DFT results

When Nb2V3Al (R-3m) ((11-20)-plane biaxial strain: -1.2%) is calculated with PBEsol, the calculated band gap is 0.00 eV. When B5Bi2As2Sb (R3m) is calculated with B1WC, the calculated band gap is 1.14 eV. We ran HSE06 on InGa5N3As3 (P3m1) and found that its calculated band gap is 0.00 eV. We ran HSE06 on TlZnInI2Br4 (C2) and found that its calculated band gap is 3.14 eV. We ran PBEsol on MgSn3 (Pm-3m) and found that its calculated band gap is 0.00 eV. We ran r2SCANh+SOC on chalcopyrite AgAlS2 and found that its calculated band gap is 3.18 eV. When it is measured, the band gap is 3.13 eV (chalcopyrite). When LuScTi4Co6 (I4/mmm) (at 7.5 GPa) is calculated with rVV10, the calculated band gap is 0.00 eV. When Y6AlGaN2 (Fm-3m) is calculated with HSE12+SOC, the calculated band gap is 0.00 eV. We ran HSE06 on KBrF2 (R-3m) and found that its calculated band gap is 4.36 eV. We ran HSE06 on Pb2NiN2 (I4/mmm) (in the Ca2NiN2 lattice) and found that its calculated band gap is 0.00 eV. We ran HSE06 on NbVN2 (Imm2) (ε_[001] = +2.4%, uniaxial) and found that its calculated band gap is 0.00 eV. When Rb2GeF4Br2 (I4/mmm) ((100)-plane biaxial strain: +2.25%) is calculated with r2SCAN+rVV10, the calculated band gap is 4.43 eV. We ran SCAN+rVV10 on K2YO6Cl (Fm-3m) and found that its calculated band gap is 1.35 eV. When Sc4S (R-3m) (external pressure of 1 GPa) is calculated with MS1, the calculated band gap is 0.00 eV. When MgTi2O4 (Fd-3m) (+2% uniaxial strain along [001]) is calculated with HSEsol, the calculated band gap is 0.00 eV. We ran HSE06 on Ge4Si3C (Pm) (-1.2% biaxial strain in the (100) plane) and found that its calculated band gap is 0.00 eV.